Computed values

a-MgAl2O4, one N2 molecule | rev-vdW-DF2 on r2SCAN+rVV10 geometries (remark: not checked against measurements; a learned potential made the glass; in some cells the gas is partly an ion, which semilocal DFT favours) | median over 5 cells of the minimum solution energy (relative to the free gas, negative if bound) 1.02 eV
a-As2Se3, one CO2 molecule | r2SCAN on r2SCAN+rVV10 geometries (remark: not checked against measurements; a learned potential made the glass) | median over 5 cells of the minimum solution energy (relative to the free gas, negative if bound) 0.06 eV
a-GeSe2, one CH4 molecule | r2SCAN on r2SCAN+rVV10 geometries (remark: not checked against measurements; a learned potential made the glass; in some cells counted from a lower form of the glass) | median over 5 cells of the minimum solution energy (relative to the free gas, negative if bound) 0.01 eV
amorphous TiSi2O6, one NH3 molecule | r2SCAN+rVV10 (remark: not checked against measurements; a learned potential made the glass; in some cells counted from a lower form of the glass) | median over 5 cells of the minimum solution energy (relative to the free gas, negative if bound) -1.26 eV | ΔE_sol with ZPE (most stable site, relative to the free gas, < 0 if bound, median of 5 cells) -1.13 eV
silicon-rich hydrogenated amorphous silicon nitride (SiN:H) with 13% H (modelled as Si52N56H16), one Ar atom | PBE0-D3(BJ) on r2SCAN+rVV10 geometries (remark: not checked against measurements; the glass is a bond-switching model) | median over 5 cells of the minimum solution energy (relative to the free gas, negative if bound) -0.02 eV
amorphous SnO2, one H2 molecule | r2SCAN on r2SCAN+rVV10 geometries (remark: not checked against measurements; a learned potential made the glass; for the intact gas, which may also react with the glass) | median over 5 cells of the minimum solution energy (relative to the free gas, negative if bound) 0.33 eV